With rev-vdW-DF2//r2SCAN+rVV10, we obtain for the reaction O-H* + SiMe2(nOct)(NMe2) → O-SiMe2(nOct)* + HNMe2 (SiMe2(nOct)(NMe2) = (dimethylamino)dimethyl(octyl)silane) on a-HfO$_2$ slab with 6.7 surface OH per nm² (2.39 nm² of surface per supercell) (remark: r2SCAN+rVV10 missed its lab check on barriers; a lower path may exist; includes a rearrangement of the surface; one patch of a glass that a learned potential made) an activation energy E$_a$ referenced to the adsorbed state of 1.40 eV.

With rev-vdW-DF2//r2SCAN+rVV10, we obtain for the reaction CCTBA → Co2(CO)6* + C6H10* (CCTBA = dicobalt hexacarbonyl tert-butylacetylene) at a full inhibitor layer of butanethiol (bound by BuSH → C4H9S* + ½ H2; 5.6 per nm²), less one molecule per cell, on bare TiN(100) slab (1.78 nm² of surface per supercell) (remark: not checked against measurements; a surface atom is drawn up, over an unknown barrier; from a constrained structure, not a true saddle; its electronic state is in doubt; the inhibitors move aside, over an unknown barrier; the reference layer relaxed to a lower form) an activation energy E$_a$ referenced to the adsorbed state of 6.97 eV.

With rev-vdW-DF2//r2SCAN+rVV10, we obtain for the reaction N-H* + SiMe3(NMe2) → N-SiMe3* + HNMe2 (SiMe3(NMe2) = (dimethylamino)trimethylsilane) on θ-TaN(0001), with a full layer of NH in the places of the next N (0.89 nm² of surface per supercell) (remark: r2SCAN+rVV10 missed its lab check on barriers; a structure isn't fully relaxed; its electronic state is in doubt) an activation energy E$_a$ referenced to the adsorbed state of 2.84 eV and a TS energy relative to separated reactants of 2.26 eV.

With rev-vdW-DF2//r2SCAN+rVV10, we obtain for the reaction [C4H10O3Si]H* + RuO4 → [C4H10O3Si]ORuO2(OH)* at a full inhibitor layer of butyltrihydroxysilane (bound by Si(nBu)(OH)3 → SiC4H11O3* + ½ H2; 5.1 per nm²) on pristine Ru(0001) (1.57 nm² of surface per supercell) (remark: not checked against measurements; the adsorbed precursor is ionized, so this holds only at about one per cell) an activation energy E$_a$ referenced to the adsorbed state of 1.42 eV.

With HSE06-D3(BJ)//r2SCAN+rVV10, we obtain for the reaction butanal → butanal* (bound by its C and its O, with one of the surface's OH pulled off it and onto the C) on Cu2O(100) with 5.6 bridging OH per nm² (a model of copper's native oxide) (1.43 nm² cell) (remark: r2SCAN+rVV10 missed its lab check on barriers) an activation energy E$_a$ referenced to the adsorbed state of 1.05 eV and a TS energy relative to separated reactants of 0.30 eV.

Calculations on the reaction Mo(PhEt)(PhEt·H)* + H2 → MoH(PhEt)* + PhEt·H2 on product state of O-H* + Mo(PhEt)2 → O-Mo(PhEt)(PhEt·H)* on a-TiO$_2$ at 4.1 OH nm⁻² (1.46 nm² of surface per supercell) with optB88-vdW//r2SCAN+rVV10 (remark: not checked against measurements; a lower path may exist; one patch of a glass that a learned potential made; other bonds change too; the precursor's own reaction is doubtful) yield an activation energy E$_a$ referenced to the adsorbed state of 0.90 eV and a TS energy relative to separated reactants of 0.78 eV.

Calculations on the reaction Hf(MeCp)2Me2 → C14H19Hf* + H* (by C-H scission; Hf(MeCp)2Me2 = dimethylbis(methylcyclopentadienyl)hafnium) on bare C54-TiSi2(001) (1.57 nm² cell) with RPBE//r2SCAN+rVV10 (remark: r2SCAN+rVV10 missed its lab check on barriers; includes a rearrangement of the surface; the slab has a lower form) yield an activation energy E$_a$ referenced to the adsorbed state of 0.95 eV.

With ωB97M-V//r2SCAN+rVV10, we obtain for the reaction C4H11O2Si* + H2 → C4H12O2Si + H* at a full inhibitor layer of butyltrihydroxysilane (bound by Si(nBu)(OH)3 + H* → SiC4H11O2* + H2O; 2.8 per nm²) on a-SiO$_2$ slab with 4.1 surface OH per nm² (1.45 nm² of surface per supercell) (remark: r2SCAN+rVV10 missed its lab check on layers' densities and losses; one patch of a glass that a learned potential made; the slab has a lower form) an activation energy E$_a$ referenced to the adsorbed state of 2.75 eV, a TS energy relative to separated reactants of 2.65 eV, a reaction energy to the adsorbed products, relative to the separated reactants of 0.88 eV, a reaction energy between isolated reactants and isolated products of 2.26 eV and a desorption energy E$_{des}$ of the gas-phase product of 1.38 eV.

Calculations on the reaction MoH(C5H5)2* + H2 → MoH2(C5H5)2* + H* (with that H on an atom that held the fragment, and then MoC10H12 leaves to the gas) on product state of O-H* + MoCp2H2 → O-MoH(C$_5$H$_5$)$_2$* + H$_2$ on a-Ta$_2$O$_5$ at 4.7 OH nm⁻² (1.27 nm² of surface per supercell) with ωB97M-V//r2SCAN+rVV10 (remark: not checked against measurements; a lower path may exist; one patch of a glass that a learned potential made; the precursor's own reaction is doubtful; the slab has a lower form) yield an activation energy E$_a$ referenced to the adsorbed state of 1.11 eV and a TS energy relative to separated reactants of 1.01 eV.

Calculations on the reaction Ru(EtCp)2 → Ru(EtCp)* + EtCp* (Ru(EtCp)2 = bis(ethylcyclopentadienyl)ruthenium) on hydroxylated hexagonal La$_2$O$_3$(0001) (10.0 OH/nm²) (1.20 nm² of surface per supercell) with r2SCAN+rVV10 (remark: this method missed its lab check on barriers; crowded by its periodic images; the saddle covers only part of the step; the slab has a lower form; the surface has many forms, and lower ones may exist) yield an activation energy E$_a$ referenced to the adsorbed state of 2.82 eV and a TS energy relative to separated reactants of 1.82 eV.

With optB88-vdW//r2SCAN+rVV10, we obtain for the reaction O-H* + MoO2Br2 → O-MoO2Br* + HBr on disordered RuO2 layer on Ru(0001), with 3.8 OH per nm² (a model of ruthenium's native oxide) (1.57 nm² cell) (remark: r2SCAN+rVV10 missed its lab check on barriers; includes a change of the surface's moments; its electronic state is in doubt; one patch of a glass that a learned potential made; the adsorbed molecule has a nearly broken bond) an activation energy E$_a$ referenced to the adsorbed state of 0.96 eV.

Calculations on the reaction Si-H* + Ru(tmm)(CO)3 → Si-Ru(CO)3(tmm·H)* (Ru(tmm)(CO)3 = tricarbonyl(trimethylenemethane)ruthenium) on H/4H-SiC(0001) (one H on every first-layer Si) (0.98 nm² of surface per supercell) with ωB97M-V//r2SCAN+rVV10 (remark: r2SCAN+rVV10 missed its lab check on barriers; on the hexagonally stacked one of this polytype's two terraces) yield an activation energy E$_a$ referenced to the adsorbed state of 2.08 eV and a TS energy relative to separated reactants of 1.66 eV.

With optB88-vdW//r2SCAN+rVV10, we obtain for the reaction C3H4F3S* → C3H4F3* + S* at a full inhibitor layer of CF3C2H4SH (bound by CF3C2H4SH → C3H4SF3* + ½ H2; 6.1 per nm²) on pristine W(110) (1.48 nm² of surface per supercell) (remark: r2SCAN+rVV10 missed its lab check on layers' densities and losses; the top and products are at different molecules of the layer) an energy barrier of 0.55 eV.

With rev-vdW-DF2//r2SCAN+rVV10, we obtain for the reaction RuCp2 → Ru(C5H5)* + C5H5* (RuCp2 = bis(cyclopentadienyl)ruthenium) on pristine Ir(111) (1.02 nm² of surface per supercell) (remark: r2SCAN+rVV10 missed its lab check on barriers; crowded by its periodic images; from a constrained structure, not a true saddle; the adsorbed molecule has a nearly broken bond) an activation energy E$_a$ referenced to the adsorbed state of 1.62 eV.

With rev-vdW-DF2//r2SCAN+rVV10, we obtain for the reaction MoCl5 → MoCl4* + Cl* at a full inhibitor layer of butylphosphonic acid (bound by BuPO3H2 → PC4H10O3* + ½ H2; 5.4 per nm²) on pristine Co(0001) (1.47 nm² of surface per supercell) (remark: not checked against measurements; a surface atom is drawn up, over an unknown barrier; from a constrained structure, not a true saddle; the adsorbed precursor is ionized, so this holds only at about one per cell; the true top may be higher) an activation energy E$_a$ referenced to the adsorbed state of 4.53 eV.

Calculations on the reaction MoO(OH)(acac)2* + H2 → MoHO(OH)(acac)* + Hacac on AlN(0001), with NH2 on three in four of the top Al atoms and NH3 on the rest, carrying the product of N-H* + MoO2(acac)2 → N-MoO(OH)(acac)2* (1.00 nm² cell) with HSE06-D3(BJ)//r2SCAN+rVV10 (remark: not checked against measurements; an unconfirmed saddle; the adsorbed and transition states count from slightly different forms of the surface; the polar slab has an unscreened field; the precursor's own reaction is doubtful; the saddle covers only part of the step) yield an activation energy E$_a$ referenced to the adsorbed state of 0.90 eV.

With r2SCAN+rVV10, we obtain for the reaction MoH(MeCp)(CO)(NO)* + H2 → MoH2(CO)(NO)* + MeCpH on Si(100)-(2×1), with one H on each dimer atom, carrying the product of Mo(MeCp)(CO)2(NO) → Mo(MeCp)(CO)(NO)* + CO (1.18 nm² cell) (remark: not checked against measurements; a lower path may exist) an activation energy E$_a$ referenced to the adsorbed state of 1.49 eV and a TS energy relative to separated reactants of 1.43 eV.

Calculations on the reaction C5H14NSi* → CH2* + C4H12NSi* at a full inhibitor layer of (dimethylamino)trimethylsilane (bound by SiMe3(NMe2) → SiC5H14N* + ½ H2; 2.0 per nm²) on pristine Cu(100) (1.01 nm² of surface per supercell) with r2SCAN+rVV10 (remark: this method missed its lab check on layers' densities and losses; an unconfirmed saddle) yield an energy barrier of 0.97 eV.

Calculations on the reaction O-H* + Mo(PhEt)2 → O-Mo(PhEt)(PhEt·H)* (Mo(PhEt)2 = bis(ethylbenzene)molybdenum) on amorphous Si$_2$N$_2$O with surface coverages of 1.7 nm⁻² for NH$_2$, 3.4 nm⁻² for OH and 3.4 nm⁻² for NH (1.18 nm² of surface per supercell) with HSE06-D3(BJ)//r2SCAN+rVV10 (remark: r2SCAN+rVV10 missed its lab check on barriers; a higher saddle may lie on the way; a lower path may exist; an unconfirmed saddle; its edge-sharing tetrahedra may be unusually reactive; one patch of a glass that a learned potential made; the slab has a lower form) yield an activation energy E$_a$ referenced to the adsorbed state of 1.68 eV and a TS energy relative to separated reactants of 0.59 eV.

With RPBE//r2SCAN+rVV10, we obtain for the reaction Hf(NEtMe)4 → C12H31HfN4* + H* (by C-H scission; Hf(NEtMe)4 = tetrakis(ethylmethylamido)hafnium) on bare TiC(100) slab (1.21 nm² of surface per supercell) (remark: r2SCAN+rVV10 missed its lab check on barriers; crowded by its periodic images) an activation energy E$_a$ referenced to the adsorbed state of 1.13 eV and a TS energy relative to separated reactants of 2.56 eV.

With optB88-vdW//r2SCAN+rVV10, we obtain for the reaction BuSH → SH* + C4H9* (BuSH = butanethiol) on bare NiAl(110) slab (0.92 nm² of surface per supercell) (remark: r2SCAN+rVV10 missed its lab check on barriers) an activation energy E$_a$ referenced to the adsorbed state of 1.06 eV and a TS energy relative to separated reactants of 0.21 eV.

Calculations on the reaction O-H* + Ru(EtCp)(dmpd) → O-Ru(EtCp)* + Hdmpd (Ru(EtCp)(dmpd) = (2,4-dimethylpentadienyl)(ethylcyclopentadienyl)ruthenium) on hydroxylated monoclinic ZrO2(-111), with 4.5 bridging OH per nm² (1.33 nm² cell) with ωB97M-V//r2SCAN+rVV10 (remark: r2SCAN+rVV10 missed its lab check on barriers) yield an activation energy E$_a$ referenced to the adsorbed state of 1.62 eV and a TS energy relative to separated reactants of 0.47 eV.

Calculations on the reaction C2H5O* + H2O → EtOH + OH* at a full inhibitor layer of ethanol (bound by EtOH → C2H5O* + ½ H2; 4.2 per nm²) on pristine Pt(111) (1.67 nm² of surface per supercell) with optB88-vdW//r2SCAN+rVV10 (remark: r2SCAN+rVV10 missed its lab check on layers' densities and losses; other bonds change too) yield an activation energy E$_a$ referenced to the adsorbed state of 1.42 eV, a TS energy relative to separated reactants of 0.75 eV, a reaction energy to the adsorbed products, relative to the separated reactants of -0.20 eV, a reaction energy between isolated reactants and isolated products of 0.65 eV and a desorption energy E$_{des}$ of the gas-phase product of 0.85 eV.

Calculations on the reaction N-H* + HfCp(NMe2)3 → N-Hf(C5H5)(NMe2)2* + HNMe2 (HfCp(NMe2)3 = (cyclopentadienyl)tris(dimethylamido)hafnium) on β-Si$_3$N$_4$(0001) terminated with 6.0 Cl/nm² and 6.0 NH/nm² (1.50 nm² of surface per supercell) with HSE06-D3(BJ)//r2SCAN+rVV10 (remark: r2SCAN+rVV10 missed its lab check on barriers; a higher saddle may lie on the way; an unconfirmed saddle) yield an activation energy E$_a$ referenced to the adsorbed state of 3.39 eV and a TS energy relative to separated reactants of 2.68 eV.